formula & system & functional & remark & latent heat of sublimation at 298 K [kJ mol⁻¹] \\
\hline
sublimation 1/2 Au2(C10H17N2)2(s) → AuC10H17N2(g) (C10H17N2 has SMILES CC1(C)CC2CC(C)(C)[N-]C2=N1) & molecular crystal, orthorhombic, Pbca, Z = 4 & r2SCAN-D4//rev-vdW-DF2 & the same calculation in rev-vdW-DF2 missed its lab check on differences between like compounds & 349.4 \\
solid Ba(C14H23)2(thf) (C14H23 has SMILES CC(C)c1cc(C(C)C)c(C(C)C)[cH-]1) & molecular solid, C2/c, 2 f.u. per primitive cell, assumed isostructural with the strontium analogue & r2SCAN-D4//rev-vdW-DF2 & the same calculation in rev-vdW-DF2 missed its lab check on differences between like compounds & 158.5 \\